{"compound": "Si₂N₂O", "system": "O recoil, sinoite phase, lattice parameters c < b < a, knock-on atom bound to 2 Si, supercell of 200 atoms at 0 K, launched with 13.1 eV in the [0.31 -1 -0.4] direction, 80° from head-on toward a bonded neighbour, N atom 4.1 Å ahead and 0.8 Å off the launch line, single run", "method": "HSE06 on r2SCAN geometries", "remark": "not checked against measurements", "energy stored in the relaxed damage [eV]": 7.32}
{"compound": "CF₃C(O)₂CHC(CF₃)O* → CHC(CF₃)O* + CF₃C(O)O* on Ir(111)", "method": "rev-vdW-DF2", "remark": "not checked against measurements", "reaction energy (each species adsorbed separately) [eV]": -0.90}
{"compound": "S at the (10-12)[1-210] symmetric tilt grain boundary in hcp Ru", "system": "substituting on the most compressed Ru site, one solute atom per 0.69 nm²", "method": "DFT (r2SCAN)", "remark": "this method missed its lab check", "segregation energy from a substitutional site in bulk Ru (negative if bound) [eV]": -1.46}
{"compound": "atomic H adsorbed on Cu(100), with half a layer of Cl in fourfold hollows (c(2×2))", "system": "surface coverage 0.99 /nm²", "method": "vdW-DF2", "shortest bond from adsorbate H to surface Cu [Å]": 1.85}
{"compound": "amorphous In-Ga oxide (In:Ga = 3:1)", "system": "In atom (bonded to 6 O; 3.92 Å from the defect) at an O vacancy holding one H (charge +1; as H on metal; the missing O was bonded to 1 In and 2 Ga; nearest metals Ga at 1.8 Å, Ga at 2.2 Å, In at 2.3 Å, In at 3.2 Å and Ga at 3.2 Å)", "method": "DFT (r2SCAN)", "remark": "not checked against measurements; a learned potential made the glass; without the cell's charged background, about 0.2 eV higher per unit of positive charge; with the core hole its sign may differ", "initial-state In 1s binding-energy shift (relative to its element's mean in the defect-free film) [eV]": 0.04, "initial-state In 1s binding-energy shift (relative to the same atom without the defect) [eV]": 0.06}
{"compound": "bond scission of adsorbed CH₃C(CH₃)N that gives CH₃C(CH₂)N* and H* on cobalt (0001)", "method": "rev-vdW-DF2", "C-H distance in the transition state (breaking bond) [Å]": 1.55, "magnitude of the transition state's imaginary frequency (rigid slab) [cm-1]": 992, "net Bader charge on the adsorbate in the transition state [e]": -0.79, "zero-point correction to the forward barrier [eV]": -0.16}
{"compound": "surface reaction Ti(CH₃CH(CH₂)CH₃)Cl₃(ads) → TiCl₃(ads) + CH₃CH(CH₂)CH₃(ads) on Al-terminated γ-TiAl(110)", "method": "harmonic transition-state theory on RPBE//rev-vdW-DF2", "log10 of the forward rate constant in s⁻¹ (200 °C)": 8.1, "log10 of the forward rate constant in s⁻¹ (300 °C)": 9.1, "log10 of the forward rate constant in s⁻¹ (400 °C)": 9.8}
{"compound": "lone Fe adatom on a suspended 1H-MoS₂ sheet, one layer thick, with a 21.8° tilt boundary of pentagons and heptagons with Mo-Mo bonds", "system": "adsorbed state, 120-atom supercell of the sheet", "method": "HSE06+rVV10 on r2SCAN+rVV10 geometries", "remark": "the cell has a second, opposite boundary", "highest filled level relative to the vacuum (on the atom's side) [eV]": -5.77, "lowest empty level relative to the vacuum (on the atom's side) [eV]": -5.14}